Calculated properties

[r2SCAN+rVV10] pristine NiAl (110) facet, Ti atom (bonded to 4 Cl, and to Ni of the surface) of intact adsorbed TiCl4, coverage 1.08 × 10¹⁴ cm⁻²: bond length d(Ti-Cl) = 2.38 angstrom, Ti–Ni bond length to the surface = 2.24 angstrom, perpendicular height above the outermost heavy atom of the adsorbate-free substrate = 2.1 angstrom
[B3LYP-D4/C-PCM] Si(OSiH3)2(NH2)-OSiH3 + HF2⁻ reaction in water (Si–O cleavage, silicon oxynitride cluster model), 3 additional explicit water molecules, 1 M etchant, associative mechanism (remark: this method missed its lab check; probably overstates the barrier, as another protonated group would leave first): Gibbs free energy rise ΔG (25 °C, between the two barrier-defining points of ωB97M-V) = 68.1 kJ/mol